First-principles data

- CdIn2SiN4 (space group I-42m), under an applied pressure of 5 GPa: HSE (remark: without LO-TO splitting) highest phonon wavenumber at q = 0 (without LO–TO splitting) 827 cm^-1
- AlB2-type HfB2 (space group P6/mmm), +2% uniaxial strain along [1-100], other dimensions held: PET-OMAD-S (machine-learned potential) (remark: without LO-TO splitting) highest phonon wavenumber at q = 0 (without LO–TO splitting) 753 cm^-1
- B7N4Sb3 (space group I-4m2): PET-OMat-S (machine-learned potential) (remark: without LO-TO splitting) highest phonon wavenumber at q = 0 (without LO–TO splitting) 1054 cm^-1
- GeSbSe3 (space group R-3), on the lattice of SiSbSe3: r2SCAN+D3(BJ) (remark: without LO-TO splitting) highest phonon wavenumber at q = 0 (without LO–TO splitting) 322 cm^-1
- MgZn2SSe2 (space group I-4m2): PET-OMAD-S (machine-learned potential) (remark: without LO-TO splitting) highest phonon wavenumber at q = 0 (without LO–TO splitting) 334 cm^-1
- Ru2Rh4In5Ga (space group I4mm), +3% uniaxial strain along [110]: r²SCAN (remark: without LO-TO splitting) highest phonon wavenumber at q = 0 (without LO–TO splitting) 231 cm^-1
- L12 Mg3In (space group Pm-3m): r²SCAN (remark: without LO-TO splitting) highest phonon wavenumber at q = 0 (without LO–TO splitting) 249 cm^-1
- Sc2Ge2Se7 (space group C2/m): MACE-MPA-0 (machine-learned potential) (remark: without LO-TO splitting) highest phonon wavenumber at q = 0 (without LO–TO splitting) 207 cm^-1
- TaRu5Si4 (space group P4/mmm): PET-MAD-S 1.6 (machine-learned potential) (remark: without LO-TO splitting) highest phonon wavenumber at q = 0 (without LO–TO splitting) 432 cm^-1
- CaMgCu (space group P4/nmm): GGA-PBEsol (remark: without LO-TO splitting) highest phonon wavenumber at q = 0 (without LO–TO splitting) 289 cm^-1
- β-ZrMo2O8, -2% uniaxial deformation along [100]: GGA-PBEsol (remark: without LO-TO splitting) highest phonon wavenumber at q = 0 (without LO–TO splitting) 1009 cm^-1
- PbSnSe2 (space group P4/mmm): r²SCAN (remark: without LO-TO splitting) highest phonon wavenumber at q = 0 (without LO–TO splitting) 90 cm^-1